Computed values

We ran PBE+D3(BJ) on Sb at the Ta position (Sb_Ta) in trigonal TaWSSe3 (P3m1, no. 156) (substitution level 1/4) and found that its lattice constant a is 3.348 Å, its lattice constant c is 12.65 Å, its mean distance from the doped site to its 6 nearest neighbours is 2.739 Å and its change in volume per atom is 2.555 %.
When Cl at the Te position (Cl_Te) (next to 3 Ga) in trigonal InGa3Te2Se2 (P3m1, no. 156) (substitution level 1/8) is calculated with PBE+D3(BJ), the lattice constant a is 3.988 Å, the lattice constant c is 16.34 Å, the mean distance from the doped site to its 3 nearest neighbours is 2.598 Å and the change in volume per atom is -0.071 %.